According to r2SCAN, Sc6IrCo5 (Cmmm) has a total magnetic moment per atom of 0.11 Bohr magnetons per atom.
At the HSE06 level, a substitutional Se impurity at the P site (Se_P) (next to 3 Al and 1 In) in monoclinic InAl2P2Sb (Cm, monoclinic) (1 out of 12) shows a computed largest gap near E_F of 1.609 eV and a computed ε(lowest unoccupied) − ε(highest occupied) of 0.000 eV.